Calculated properties

Compound; Symmetry; Case; Method; Remark; CBM effective mass [m_0]
SrHOF; P6₃mc; +3% shear deformation between [1-100] and [11-20]; mBJ; -; 0.61
Ba₄SbTe₂I; I4/mmm; -; DFT-PBEsol; doubtful; 0.30
MgSn₂O₃; C2/m; -2% (001) biaxial strain; DFT (LDA); -; 0.64
Cd₅Mg₂Se₂Te₅; R3m; -; DFT-PBEsol; -; 0.10
Ca₂BiNbO₆; C2/m; -3% strain along [010], no Poisson relaxation; hybrid DFT (HSE06); doubtful; 0.48
Ca6HfS8; Fm-3m; +3% uniaxial strain along [111], other dimensions held; DFT (r2SCAN); -; 0.60
ScHSSe; Cmc21; -; DFT (LDA); -; 0.98
AlGa3S4Br4; Cm; on the lattice of AlGa3S4I4; r2SCAN+D3(BJ); -; 0.47